monoclinic ordered KHf0.5Zr0.5O3 (space group #8)
functional: DFT-PBEsol
volume: 14.2 Å³ per atom

tetragonal MgY2ScC (space group #123)
functional: DFT-r2SCAN
density of states within about 0.4 eV of the Fermi level: 0.830 states/eV per atom

tetragonal TiTaRu4Al2 (space group #123), neutral vacancy on the Al sublattice (site 2 of 2), 32-atom host supercell, chemical potentials taken from the elemental phases
functional: PET-OMat-S (machine-learned potential)
defect formation energy: 4.81 eV

tetragonal ordered SrPd2P0.5Sb1.5 (space group #115), As-for-P substitution, substituted fraction x = 1/4
functional: DFT-r2SCAN
density of states within about 0.4 eV of the Fermi level: 0.459 states/eV per atom